First-principles data

InGa5P5As (P3m1); optB86b-vdW (remark: doubtful: it includes the strain energy of another functional's geometry); formation energy: -0.34 eV/atom
Ga3AlSb3N (Pmm2); DFT-HSE06; bulk modulus: 65 GPa
Li2GeSe2Te (Imm2), +1.5% (001) biaxial strain; HISS+SOC; calculated smallest direct gap: 2.111 eV
Ag2InSn3 (Fmm2); DFT-HSE06; density of states within about 0.4 eV of the Fermi level: 0.344 states/eV per atom
KRhSe2 (R3m); DFT-PBEsol; volume: 22.4 Å³/atom
Sc2SeP (R-3m); DFT-PBEsol; volume: 18.9 Å³/atom
Ga5P2As2Sb (R3m), +1% (10-10) biaxial strain; PBEsol0+SOC; calculated smallest direct gap: 0.891 eV; energy relative to the unstrained cell: 2.361 meV/atom; mean in-plane stress, positive in tension: 1.662 GPa
FrCu3S2 (P-3m1); PBEsol0; calculated band gap: 3.36 eV
RhCu (R-3m); DFT-PBEsol; resistivity times mean free path, ρλ (in the basal plane): 4.752 10⁻¹⁶ Ω m²; resistivity times mean free path, ρλ (along c): 5.339 10⁻¹⁶ Ω m²
HfTi2Fe3Al6 (Imm2); PET-OMat-S (machine-learned potential); volume: 14.0 Å³/atom
HfAuCu4 (F-43m), +2% (001) biaxial strain; DFT-PBEsol; density of states within about 0.2 eV of the Fermi level: 0.529 states/eV per atom; energy relative to the unstrained cell: 9.030 meV/atom; mean in-plane stress, positive in tension: 5.164 GPa
β-oxalic acid (C2H2O4), under 4 GPa; GW (G0W0@HSE06); calculated band gap: 6.98 eV
Mo4Cu (I4/m); DFT-r2SCAN; formation energy: 0.24 eV/atom
BaCoIrAs2 (F222); WC; density of states within about 0.4 eV of the Fermi level: 0.674 states/eV per atom
K4InI3Br2 (C2/m), under uniaxial strain of +1% in the [010] direction; SevenNet-l3i5+D3(BJ) (machine-learned potential); energy relative to the unstrained cell: 0.405 meV/atom; uniaxial stress, positive in tension: 0.320 GPa
MnHgCl2 (C2/m), (010) biaxial strain, ε_∥ = +2.4%, ε_⊥ = 0; PBEsol+DMFT; largest lasting moment of a d shell in the paramagnet: 4.859 μB; largest instantaneous moment of a d shell: 4.873 μB
B2 CoGa; DFT (LDA) (remark: without LO-TO splitting); highest zone-center phonon: 249 cm-1
Fe5Ni (P4/mmm), -1.5% uniaxial strain along [001]; HISS (remark: not the ground state); calculated band gap: 0.00 eV
Al2InP3 (P6_322), -1.2% (10-10) biaxial strain; GFN1-xTB (tight binding) (remark: without LO-TO splitting); highest zone-center phonon: 309 cm-1
MgO (magnesium monoxide) (R3m), fixed ZnO cell; BEEF-vdW; calculated smallest direct gap: 3.553 eV [measured: unstrained MgO (rocksalt, Fm-3m): band gap 7.77 eV (300 K)]
HgPbSe2 (P-4m2), +3% (110) biaxial strain; mBEEF; energy relative to the unstrained cell: 4.460 meV/atom; mean in-plane stress, positive in tension: 0.694 GPa
K3TaSeTe3 (R3m), +0.8% uniaxial strain along [1-100]; DFT-HSE06; lattice constant a: 12.34 Å; lattice constant c: 7.098 Å; density: 4.077 g/cm³; mean distance to the nearest neighbour: 2.808 Å; shortest distance from K to its first shell of neighbours: 3.272 Å; longest distance from K to its first shell of neighbours: 3.692 Å
Hf2CuSn (P4/mmm); HSE12s; density of states within about 0.2 eV of the Fermi level: 0.663 states/eV per atom; mean Fermi velocity: 4.039 10⁵ m/s; shear modulus (Hill average): 47.88 GPa; Young's modulus (Hill average): 126.1 GPa; elastic constant C11: 159.4 GPa; elastic constant C12: 83.05 GPa
BaSr2V2O8 (R3m); PET-MAD-S 1.6 (machine-learned potential); highest zone-centre vibration of the computed cell: 893.4 cm⁻¹